crystal, case, method, remark, net Ru GPC at 100 °C [atoms/nm²]
"thermal ALD of Ru on Ru(0001) from Ru(acac)3, then AlH3(N(CH3)3)", "doses: 10 Pa for 2 s then 100 Pa for 10 s, with 5 s purges, acac: acetylacetonate", a mean-field microkinetic model on r2SCAN+rVV10//rev-vdW-DF2 (worse than guessing on published processes), "this model missed its lab check; the model has no sink for the precursor's carbon, so any that stays limits growth; no growth of Ru, with solid C favoured; that may be false, as this functional puts deposition too far uphill", 0.00